Simulation summary

Compound, Symmetry, System, experimental value, Method, Remark, Formation enthalpy [eV per atom]
monoclinic La4Pd2Ag5, P2/m, -, -, PBEsol, -, -0.39
Ca2MgCoRh, C2/c, -, -, HSE06, doubtful, -0.28
tetragonal LaVNiP2, I-4m2, -, -, HSE06, doubtful: it includes the strain energy of another functional's geometry, -1.19
IrGa2, P-62m, -, -, GAM, doubtful: it includes the strain energy of another functional's geometry, -0.48
rhombohedral BiSbSe2Te, R3m, -, -, r2SCAN+D4, doubtful: it includes the strain energy of another functional's geometry, -0.27
tetragonal Sr2Ag2NiO2Se2, I4/mmm, -, -, PBEsol, -, -1.30
Sc6Ga2N, Fm-3m, -, -, PET-MAD-S 1.6 (machine-learned potential), -, -0.88
orthorhombic Hf2Zn3, Cmcm, -, -, PBEsol, -, -0.22
rhombohedral diindium tritelluride, R-3c, -, "In2Te3 (F-43m): formation enthalpy -47.4 kcal/mol (298 K, combustion calorimetry)", HSE06, doubtful: it includes the strain energy of another functional's geometry, -0.31
SrZrO3, C2/c, -, SrZrO3 (Pnma): formation enthalpy -1767.3 kJ/mol (298 K), SevenNet-0 (machine-learned potential), -, -3.18
ZrP2O6F2, P-3m1, -, -, r2SCAN+D3(BJ), -, -3.01
monoclinic TaNb2W8, C2/m, -, -, PBEsol, -, -0.07
Mo4Se3Te5, Pm, -, -, rev-vdW-DF2, -, -0.39
monoclinic MnCo4Pd, P2/m, -, -, HSE06, doubtful: it includes the strain energy of another functional's geometry, -0.11
orthorhombic Ir12Ni3Ru, Immm, -, -, PET-OMat-S (machine-learned potential), -, 0.00
monoclinic Hf3ZrPt4Al2Bi2, C2, -, -, vdW-DF, doubtful: it includes the strain energy of another functional's geometry, -0.81
orthorhombic iridium diboride, Pmmn, -, -, TM, -, -0.09
monoclinic Bi5SbS2Te7, Cm, "free-standing 2D crystal, 1-layer", -, LDA, doubtful: it includes the strain energy of another functional's geometry, -0.17
α-nickel(II) molybdate, -, -, formation enthalpy -251.3 kcal/mol (298 K), r2SCAN+rVV10, -, -1.86
trigonal PuTa2Rh9, P-3m1, -, -, PBEsol, -, -0.55
rhombohedral Ti4BiSb3, R3, -, -, r2SCAN, -, -0.44
trigonal Mg6PtAg2, P-3m1, -, -, r2SCAN+SOC, doubtful: it includes the strain energy of another functional's geometry, -0.29
Pt3CuAl6, P3m1, -, -, PET-OMAD-S (machine-learned potential), -, -0.79
orthorhombic silicon dioxide, Cmc21, -, SiO2 (phase not stated): formation enthalpy -910.7 kJ/mol (298 K), r2SCAN, -, -3.01